We ran PBEsol, for the best-conducting or the mean polarisation on BaDyS2 (Fd-3m) (wavelength: 555, thickness: 200) and found that its energy of the lowest plasmon for the best-conducting or the mean polarisation is 1.95 eV.
When MgPtSi (Pnma, #62) is calculated with r2SCAN, for the best-conducting or the mean polarisation, the energy of the lowest plasmon for the best-conducting or the mean polarisation is 17.38 eV.
When LiSrIn (Pnma) (wavelength: 300, thickness: 10) is calculated with PBE, for the best-conducting or the mean polarisation, the energy of the lowest plasmon for the best-conducting or the mean polarisation is 9.69 eV.
When In<sub>3</sub>Te (Pm-3m, #221) is calculated with r2SCAN+rVV10, for the best-conducting or the mean polarisation, the energy of the lowest plasmon for the best-conducting or the mean polarisation is 11.84 eV.
When Na2Au (I4/mcm) (wavelength: 633, thickness: 10) is calculated with PBEsol, for the best-conducting or the mean polarisation, the energy of the lowest plasmon for the best-conducting or the mean polarisation is 7.07 eV.
We ran r2SCAN, for the best-conducting or the mean polarisation on L12 MnZn3 (Pm-3m) and found that its energy of the lowest plasmon for the best-conducting or the mean polarisation is 13.87 eV.
When KPt6B4 (P-3m1) is calculated with r2SCAN, for the best-conducting or the mean polarisation, the energy of the lowest plasmon for the best-conducting or the mean polarisation is 15.72 eV.
When nickeline (nickel arsenide) (P6<sub>3</sub>/mmc, #194) is calculated with r2SCAN, for the best-conducting or the mean polarisation (remark: above a zero of ε1 at 2.93 eV that is too damped to count), the energy of the lowest plasmon for the best-conducting or the mean polarisation is 20.76 eV.